[ωB97X-D3(BJ)] gaseous SeO2(OH), name: hydroxodioxoselenium: shortest distance from the central selenium atom to a ligand oxygen atom = 1.611 Å, longest center-to-ligand Se–O distance = 1.762 Å, smallest ∠(O–Se–O) = 105 deg, largest angle subtended at Se by two O atoms = 120 deg